compound, space group, method, remark, net magnetic moment [μB/atom]
tetragonal PTO, P4mm, HSE06, -, 0.00
monoclinic ZIS, P2/m, HSE06, -, 0.00
orthorhombic LiTmMgS3, Imm2, r²SCAN+rVV10, 4f moments left out, 0.00
trigonal BiPdSbO6, P312, vdW-DF-cx, -, 0.00